Computed values

| Formula | Space group | Case | Theory | Remark | Result |
|---|---|---|---|---|---|
| Sr2ZrTiO6 | I4/m | - | GGA-PBEsol | - | lattice parameter along the a axis 5.611 Å; c 8.079 Å |
| SrSi | Cmcm | (100) surface, 4.7 Å film | PBE+D4 | doubtful: it includes the strain energy of another functional's geometry | surface energy per unit area 0.9 J/m2 |
| AgHF2 (silver hydrogen difluoride) | R-3m | neutral fluorine self-interstitial, 52-atom cell | GGA-PBE | - | net spin magnetisation per cell 1 Bohr magnetons; maximum spin magnetic moment on a single atom 0.086 Bohr magnetons |
| CdI2-type MgI2 | P-3m1 | S substituting for I, 1 in 18 | r2SCAN+D3(BJ) | - | net spin magnetisation per cell 0.999 Bohr magnetons; maximum spin magnetic moment on a single atom 0.454 Bohr magnetons |
| SnC | Pnnm | (001) surface, 7.1 Å film | PW91 | - | workfunction 4.5 eV |
| hexagonal graphite (carbon) | - | ultrathin sheet, 2 layers | LDA | - | energy of cleavage 0.1 J/m2 |
| AuAg | R-3m | - | MACE-MPA-0 (machine-learned potential) | - | mean atomic volume 18 Å^3/atom |
| Pt4Te3SSe4 | - | ultrathin sheet | GLLB-SC | - | theoretical energy band gap 1.5 eV |
| Heusler MnCo2Si | Fm-3m | neutral Mn vacancy, 32-atom cell | LDA | - | average outward displacement of the defect's nearest neighbors -0.006 Å; largest atomic shift in the host crystal 0.037 Å |
| Al2B3P5 | Cm | - | PET-MAD-S 1.6+D3(BJ) (machine-learned potential) | - | mean atomic volume 14 Å^3/atom |
| BPS4 (boron thiophosphate) | I-4 | (100)-oriented surface, 7.9 Å film | r²SCAN | - | ⟨d_NN⟩ 1.933 Å; slab thickness between the outermost nuclei 8.838 Å; separation of the closest pair of atoms 1.862 Å |
| antifluorite sodium monoxide(111) surface | - | 16.0 Å film | GGA-PBEsol | - | electron affinity χ 1.4 eV |
| Be2SiGeAs4 | I-4 | Ga substituting for Si, 1 in 5 | GGA-PBE | - | lattice parameter along the a axis 5.416 Å; c 10.86 Å; ⟨d⟩ from the doped site to its 4 NNs 2.459 Å; volumetric strain based on volume per atom 0.363 % |
| HfTiGeSi3 | C2 | - | PET-OMat-S (machine-learned potential) | - | mean atomic volume 16 Å^3/atom |
| Ru3Pt(100) surface | Imm2 | 6.8 Å film | GGA-PBEsol | - | workfunction 4.9 eV |
| HfSnO4 | Cmmm | - | optB88-vdW | - | mean atomic volume 13 Å^3/atom |